Simulation summary

[LDA] Ca6SiGeO2 (Imm2): mixing energy relative to Ca3SiO and Ca3GeO in the Imma structure = 0.013 meV per atom